First-principles data

Crystal & Symmetry & Functional & Refractive index at long wavelengths & Electronic permittivity & Refractive index at 589 nm & Birefringence at long wavelengths & Birefringence at 589 nm & Onset of direct absorption at 1 per μm [eV] \\
\hline
GdAuOSe & Cmme & r2SCAN shifted to the HSE06 gap & 2.92 & 8.50 & 3.41 & 0.168 & 0.692 & 1.94 \\